Computed values

Within PBEsol, sulfur at the boron position (S_B) (site 3 of 3) in hP12-tungsten diboride in P63/mmc (1 out of 32) is found to have a density of states within about 0.4 eV of the Fermi level of 0.269 states/eV per atom.
Within LDA, a neutral Sb interstitial in In3Al3P4Sb2 in P1 (48-atom cell) is found to have a calculated gap between filled and empty levels of 0.000 eV.
A free-standing 2D crystal of BiInS in C2/m (1L nanosheet) was studied in optB88-vdW, where its calculated smallest direct gap equals 1.306 eV.
The (100) facet of InIr in C2/m (17.4 Å thick layer) was studied in MS-PBEl (remark: doubtful: it includes the strain energy of another functional's geometry), where its surface energy equals 1.87 J/m².
Within LDA, a (001)-oriented slab of Pt2Rh (approximately 12 Å thick, with Pd on the outermost Pt sites) is found to have a work function of 5.32 eV.
NbRu4Ti3 in P4/mmm was studied in TM, where its density of states within about 0.4 eV of the Fermi level equals 0.571 states/eV per atom.
InNi6Sn in P-6m2 was studied in MACE-MPA-0 (machine-learned potential), where its elastic constant C44 equals 58.60 GPa, its Poisson's ratio (Hill average) equals 0.324, its longitudinal speed of sound in a polycrystal equals 5.082 km/s, its transverse speed of sound in a polycrystal equals 2.595 km/s and its elastic Debye temperature equals 368.4 K.
Within r²SCAN+rVV10, the (10-10) facet of CuNi3Y2 in P63/mmc (13.2 Å thick layer) is found to have a density of states within about 0.2 eV of the Fermi level of 0.655 states/eV per atom.
BiCd4Na4P2Sb in Pm was studied in PET-OMat-S (machine-learned potential), where its transverse speed of sound in a polycrystal equals 1.755 km/s and its elastic Debye temperature equals 196.9 K.
The (001) facet of CaMg3Zn in P21/m (7.8 Å thick layer) was studied in HSEsol, where its work function equals 3.15 eV.
Hafnium at the tantalum position (Hf_Ta) in Co7Ta in Fm-3m (1 out of 4) was studied in r2SCAN, where its lattice constant a equals 7.195 Å, its mean distance from the doped site to its 12 nearest neighbours equals 2.573 Å and its change in volume per atom equals 1.128 %.
Boron at the antimony position (B_Sb) (site 1 of 2) in GST124 in R3m (1 out of 8) was studied in r²SCAN-L, where its calculated gap between filled and empty levels equals 0.152 eV.
Within LDA, the (010) facet of CuSc3 in Immm (9.5 Å thick layer) (remark: doubtful: it includes the strain energy of another functional's geometry) is found to have a surface energy of 1.29 J/m².
AlMoNiTa in F-43m was studied in HISS (remark: doubtful: the average over energy may be far from the value at the Fermi level itself, and can even change the other way), where its density of states within about 0.4 eV of the Fermi level equals 0.123 states/eV per atom.
Within HSE06, a neutral arsenic monovacancy (V_As) (site 7 of 8) in AlAs4Ga3 in R3m (calculated in a cell of 48 atoms) is found to have a calculated gap between filled and empty levels of 0.000 eV.
Ge2SiTi5 in Fmmm was studied in TM, where its density of states within about 0.4 eV of the Fermi level equals 1.059 states/eV per atom.